Calculated properties

Sn/AlGaSb2 (110) interface | DFT (r2SCAN) | interface energy: 0.30 J/m²
KNdTe2 (10-11)/Cu2CdGeTe4 (110) junction | r²SCAN+rVV10 | work of separation: 0.54 J/m² | shortest distance across: 2.49 Å | interface dipole: -0.89 eV
SnTe (100)/In2O3 (100) junction | r²SCAN+rVV10 | shortest distance across: 2.00 Å
crystalline W3Ru/a-ZrO2 stack, interfacial oxygen 4.5 nm⁻² | r²SCAN with HSE06 band edges (remark: a learned potential made the glass; doubtful) | hole barrier: 3.42 eV
ScIr2 on ZnTe(110) | r²SCAN with HSE06 band edges (remark: this method failed its lab check) | electron barrier: 0.79 eV | hole barrier: 1.17 eV
Mo3Ga/c-BN (110) interface | DFT (r2SCAN) | interface energy: 4.24 J/m²
Ti5Se4 (110)/SiC2N4 (100) junction | r²SCAN+rVV10 | shortest distance across: 2.01 Å | interface dipole: -1.80 eV
ZnSTe (6.25% Te)/ZnSe heterojunction, coherently strained to (110)-oriented ZnS0.1875Se0.8125 | HSE06+SOC | electron barrier from the first layer into the second: 0.099 eV | hole barrier from the first layer into the second: -0.233 eV | theoretical first layer's gap: 2.473 eV | theoretical second layer's gap: 2.339 eV